Calculated properties

We ran r2SCAN on an Al₂CoMg(010) slab (space group Cmcm, No. 63) (remark: on (010), N next to Mg, H to Co) and found that its barrier to splitting adsorbed NH3 in r2SCAN is 0.90 eV and its transition-state energy for splitting NH3 in r2SCAN is -0.057 eV.
When a Bi₄Sc₅Se(001) slab (space group I4/mmm, No. 139) is calculated with r2SCAN (remark: on the first side of (001), nearest to Bi and Sc), the barrier to splitting adsorbed NH3 in r2SCAN is 1.78 eV, the barrier to splitting gaseous NH3 in r2SCAN is 0.80 eV, the energy of NH3's fragments side by side in r2SCAN is 0.78 eV and the transition-state energy for splitting NH3 in r2SCAN is 0.804 eV.
We ran r2SCAN on a L21-AlNi₂Ti(110) slab (remark: on (110), N next to Ti, H to Ni and Ti) and found that its barrier to splitting adsorbed NH3 in r2SCAN is 0.85 eV and its transition-state energy for splitting NH3 in r2SCAN is -0.449 eV.
When an AgGeP₃Si(001) slab (space group Cm, No. 8) is calculated with r2SCAN (remark: on the GeP side of (001), N next to Ge, H to P), the barrier to splitting adsorbed NH3 in r2SCAN is 0.71 eV, the energy of NH3's fragments side by side in r2SCAN is -0.64 eV and the transition-state energy for splitting NH3 in r2SCAN is -0.054 eV.
We ran r2SCAN on a MnSiSm(001) slab (space group P4/nmm, No. 129) (remark: on (001), N next to Sm, H to Si and Sm) and found that its barrier to splitting adsorbed NH3 in r2SCAN is 0.94 eV, its barrier to splitting gaseous NH3 in r2SCAN is 0.12 eV, its energy of NH3's fragments side by side in r2SCAN is -1.36 eV and its transition-state energy for splitting NH3 in r2SCAN is 0.117 eV.
We ran r2SCAN on a BaCu₃Ga₂(110) slab (space group Cmcm, No. 63) (remark: on the Cu side of (110), N next to Cu, H to Ba and Cu) and found that its barrier to splitting adsorbed NH3 in r2SCAN is 0.89 eV, its barrier to splitting gaseous NH3 in r2SCAN is 0.22 eV and its transition-state energy for splitting NH3 in r2SCAN is 0.222 eV.
When a La₃Ni₃Si₇(115) slab (space group Amm2, No. 38) is calculated with r2SCAN (remark: on the first side of (115), N next to La, H to La and Si), the barrier to splitting adsorbed NH3 in r2SCAN is 0.97 eV, the barrier to splitting gaseous NH3 in r2SCAN is 0.11 eV and the transition-state energy for splitting NH3 in r2SCAN is 0.114 eV.
We ran r2SCAN on a C₂CoSc(111) slab (space group P4/nmm, No. 129) (remark: on (111), nearest to Co and Sc) and found that its barrier to splitting adsorbed NH3 in r2SCAN is 0.86 eV and its transition-state energy for splitting NH3 in r2SCAN is -0.166 eV.
When a CaF2-type CoSi₂(111) slab is calculated with r2SCAN (remark: on (111), N next to Si, H to Co), the barrier to splitting adsorbed NH3 in r2SCAN is 0.90 eV, the barrier to splitting gaseous NH3 in r2SCAN is 0.13 eV and the transition-state energy for splitting NH3 in r2SCAN is 0.133 eV.
When an Au₃BaIn₃(121) slab (space group Pmmn, No. 59) is calculated with r2SCAN (remark: on (121), N next to Ba, H to Au and Ba), the barrier to splitting adsorbed NH3 in r2SCAN is 1.85 eV, the barrier to splitting gaseous NH3 in r2SCAN is 1.10 eV and the transition-state energy for splitting NH3 in r2SCAN is 1.098 eV.
We ran r2SCAN on a Hf₂N₃Ti₂(31-1) slab (space group C2/m, No. 12) (remark: on (31−1), next to Hf) and found that its barrier to splitting adsorbed NH3 in r2SCAN is 0.81 eV and its transition-state energy for splitting NH3 in r2SCAN is -0.163 eV.
We ran r2SCAN on a GeNbSb(001) slab (space group P4/nmm, No. 129) (remark: on (001), N next to Nb, H to Sb) and found that its barrier to splitting adsorbed NH3 in r2SCAN is 1.53 eV, its barrier to splitting gaseous NH3 in r2SCAN is 1.30 eV, its energy of NH3's fragments side by side in r2SCAN is 0.99 eV and its transition-state energy for splitting NH3 in r2SCAN is 1.304 eV.
We ran r2SCAN on the (010) surface of CoNi3Si4 (space group Pm) (remark: on the NiSi side of (010), next to Si) and found that its barrier to splitting adsorbed NH3 in r2SCAN is 0.46 eV, its transition-state energy for splitting NH3 in r2SCAN is -0.47 eV and its energy of NH3's fragments side by side in r2SCAN is -1.39 eV.
We ran r2SCAN on a NTi₂Zn(010) slab (space group Cmcm, No. 63) (remark: on (010), next to Ti and Zn) and found that its barrier to splitting adsorbed NH3 in r2SCAN is 0.92 eV, its barrier to splitting gaseous NH3 in r2SCAN is 0.37 eV, its energy of NH3's fragments side by side in r2SCAN is -0.91 eV and its transition-state energy for splitting NH3 in r2SCAN is 0.37 eV.
We ran r2SCAN on a GeTe₄Y₅(001) slab (space group I4/m, No. 87) (remark: on (001), N next to Y, H to Ge and Y) and found that its barrier to splitting adsorbed NH3 in r2SCAN is 1.22 eV, its barrier to splitting gaseous NH3 in r2SCAN is 0.19 eV and its transition-state energy for splitting NH3 in r2SCAN is 0.188 eV.
When the (010) surface of Mn4FeGe (space group Cmmm) is calculated with r2SCAN (remark: on the Mn side of (010), next to Mn), the barrier to splitting adsorbed NH3 in r2SCAN is 0.99 eV, the barrier to splitting gaseous NH3 in r2SCAN is 0.31 eV, the energy of NH3's fragments side by side in r2SCAN is -1.19 eV and the transition-state energy for splitting NH3 in r2SCAN is 0.313 eV.
We ran r2SCAN on a NaTl-type GaLi(111) slab (remark: on (111), N next to Li, H to Ga and Li) and found that its barrier to splitting adsorbed NH3 in r2SCAN is 1.23 eV, its barrier to splitting gaseous NH3 in r2SCAN is 0.60 eV and its transition-state energy for splitting NH3 in r2SCAN is 0.602 eV.
When a NTa₂Zr(001) slab (space group P4/nmm, No. 129) is calculated with r2SCAN (remark: on (001), N next to Zr, H to N and Zr), the barrier to splitting adsorbed NH3 in r2SCAN is 0.72 eV and the transition-state energy for splitting NH3 in r2SCAN is -0.077 eV.
When a N₅Y₄Zr(001) slab (space group I4/m, No. 87) is calculated with r2SCAN (remark: on (001), nearest to N and Y), the barrier to splitting adsorbed NH3 in r2SCAN is 0.45 eV, the energy of NH3's fragments side by side in r2SCAN is -0.83 eV and the transition-state energy for splitting NH3 in r2SCAN is -0.227 eV.
We ran r2SCAN on the (110) surface of HfTi2P (space group P42/n) (remark: on (110), N next to Hf and Ti, H to Ti) and found that its barrier to splitting adsorbed NH3 in r2SCAN is 0.48 eV and its transition-state energy for splitting NH3 in r2SCAN is -0.609 eV.
When a SbSeTh(001) slab (space group P4/nmm, No. 129) is calculated with r2SCAN (remark: on (001), N next to Th, H to Se), the barrier to splitting adsorbed NH3 in r2SCAN is 1.82 eV, the barrier to splitting gaseous NH3 in r2SCAN is 0.81 eV, the energy of NH3's fragments side by side in r2SCAN is 0.70 eV and the transition-state energy for splitting NH3 in r2SCAN is 0.807 eV.
When an OZr₃(0001) slab (space group P6₃22, No. 182) is calculated with r2SCAN (remark: on the Zr side of (0001), next to Zr), the barrier to splitting adsorbed NH3 in r2SCAN is 0.39 eV, the transition-state energy for splitting NH3 in r2SCAN is -0.66 eV and the energy of NH3's fragments side by side in r2SCAN is -2.78 eV.
When the (110) surface of TbCoSi2 (space group Cmcm) is calculated with r2SCAN (remark: on (110), nearest to Si and Tb), the barrier to splitting adsorbed NH3 in r2SCAN is 0.91 eV, the energy of NH3's fragments side by side in r2SCAN is -1.37 eV and the transition-state energy for splitting NH3 in r2SCAN is -0.137 eV.
When a Ga₂Sr(10-11) slab (space group P6/mmm, No. 191) is calculated with r2SCAN (remark: on (10−11), N next to Sr, H to Ga and Sr), the barrier to splitting adsorbed NH3 in r2SCAN is 1.03 eV, the barrier to splitting gaseous NH3 in r2SCAN is 0.32 eV and the transition-state energy for splitting NH3 in r2SCAN is 0.322 eV.
We ran r2SCAN on an AgAlZn₂(10-14) slab (space group R-3m, No. 166) (remark: on (10−14), N nearest to Al, H to Zn) and found that its barrier to splitting adsorbed NH3 in r2SCAN is 1.41 eV, its barrier to splitting gaseous NH3 in r2SCAN is 0.77 eV and its transition-state energy for splitting NH3 in r2SCAN is 0.774 eV.
We ran r2SCAN on a B33 HfNi(010) slab (space group Cmcm, No. 63) (remark: on (010), N next to Hf, H to Hf and Ni) and found that its barrier to splitting adsorbed NH3 in r2SCAN is 0.68 eV, its energy of NH3's fragments side by side in r2SCAN is -2.37 eV and its transition-state energy for splitting NH3 in r2SCAN is -0.425 eV.
When a Se₅SnY₅(010) slab (space group C2/m, No. 12) is calculated with r2SCAN (remark: on (010), N next to Y, H to Sn and Y), the barrier to splitting adsorbed NH3 in r2SCAN is 1.31 eV, the barrier to splitting gaseous NH3 in r2SCAN is 0.22 eV, the energy of NH3's fragments side by side in r2SCAN is -0.27 eV and the transition-state energy for splitting NH3 in r2SCAN is 0.219 eV.
When a Ge₂Sc₃(211) slab (space group P4/mbm, No. 127) is calculated with r2SCAN (remark: on (211), N next to Sc, H to Ge and Sc), the barrier to splitting adsorbed NH3 in r2SCAN is 0.62 eV and the transition-state energy for splitting NH3 in r2SCAN is -0.819 eV.
When a Cu₃Ga₂Pr(110) slab (space group Cmmm, No. 65) is calculated with r2SCAN (remark: on the PrGa side of (110), N next to Pr, H to Ga and Pr), the barrier to splitting adsorbed NH3 in r2SCAN is 0.99 eV, the barrier to splitting gaseous NH3 in r2SCAN is 0.18 eV, the energy of NH3's fragments side by side in r2SCAN is -0.98 eV and the transition-state energy for splitting NH3 in r2SCAN is 0.176 eV.
When a MgN₅Zr₄(001) slab (space group I4/m, No. 87) is calculated with r2SCAN (remark: on (001), N next to Zr, H to N and Zr), the barrier to splitting adsorbed NH3 in r2SCAN is 0.69 eV and the transition-state energy for splitting NH3 in r2SCAN is -0.048 eV.
When the (100) surface of antiperovskite La3AlN (space group Pm-3m) is calculated with r2SCAN (remark: on the La2N side of (100), N next to La, H to La and N), the barrier to splitting adsorbed NH3 in r2SCAN is 0.55 eV and the transition-state energy for splitting NH3 in r2SCAN is -0.106 eV.
When an OScSn(001) slab (space group P4/nmm, No. 129) is calculated with r2SCAN (remark: on the Sc side of (001), next to Sc), the barrier to splitting adsorbed NH3 in r2SCAN is 0.76 eV, the energy of NH3's fragments side by side in r2SCAN is -2.00 eV and the transition-state energy for splitting NH3 in r2SCAN is -0.418 eV.